Calculated properties

Compound	Symmetry	System	Functional	Result
V2ReAl	P42/mmc	-	TM	volume 13.7 Å^3/atom
Au₆Sn₅	C2/c	at the lattice parameters of Cu₆Sn₅	HSE06 hybrid DFT	D(E) averaged from about 0.4 eV below to about 0.4 eV above EF 0.247 states/eV per atom